Simulation summary

Crystal & Symmetry & Case & Theory & Remark & Result \\
\hline
CaBaGe & Pnma & - & HSE06 & - & atomic volume 33.7 Å³ per atom \\
Mg2SiO4 & Cmc21 & Nb(Si), 1/6 substitution & r2SCAN & - & net spin magnetization integrated over the cell 1 Bohr magnetons; maximum site-projected spin moment 0.461 Bohr magnetons \\
chalcopyrite CuAlSe2 & I-42d & In substituting for Al, 1 in 8 & r2SCAN+D3(BJ)+SOC & - & ΔE_sub 0.89 eV \\
AlAu & P-31m & Cd(Al), 1/18 substitution & r2SCAN+SOC & doubtful: it includes the strain energy of another functional's geometry & ΔE_sub 0.89 eV \\
ZrHf4CN4 & I4mm & As(N) (site 1 of 4), 1/20 substitution & PBEsol & - & DOS within ~0.4 eV of EF 0.267 states/eV per atom \\
Sc2Ge & P4/nmm & Sn substituting for Ge, 1 in 8 & r2SCAN+SOC & - & ΔE_sub 0.50 eV \\
Cu7Ni3 & C2/m & - & EAM (force field) & - & isotropic shear modulus μ (Hill approximation) 58.21 GPa; isotropic Young's modulus in the Voigt–Reuss–Hill (VRH) scheme 154.7 GPa; isotropic Poisson ratio (VRH) 0.329; aggregate compressional wave velocity VP 5.093 km/s; transverse sound velocity vt of the polycrystalline aggregate 2.572 km/s; Debye temperature from elastic constants 378.0 K \\
MoV5 & Cmmm & - & r2SCAN+SOC & - & DOS within ~0.4 eV of EF 1.325 states/eV per atom \\